Simulation summary

We ran r2SCAN ΔSCF on r2SCAN+rVV10 geometries on a surface N atom (bonded to 2 H and Si, and to Sn of the adsorbate; donating 2 H bonds to N; 0.1 Å below the adsorbate-free surface's top heavy atom) beside intact adsorbed SnCl4 on (0001) face of beta-Si₃N₄ bearing 6.0 NH₂ and 6.0 NH species per square nanometre (θ = 0.67 nm⁻²) (remark: its lab check passed, but had no case like this) and found that its N 1s binding energy (referenced to the vacuum level of the adsorbate-free surface, calibrated to one measured line) is 403.07 eV, its N 1s core-level shift with respect to the substrate line is 2.65 eV, its initial-state contribution to the substrate-referenced nitrogen 1s binding-energy shift is 2.40 eV and its final-state contribution to the N 1s core-level shift relative to the substrate peak is 0.25 eV.